Simulation summary

formula	symmetry	method	formation enthalpy [eV/atom]
LuTaYZr	Pmm2, #25	optB88-vdW	0.20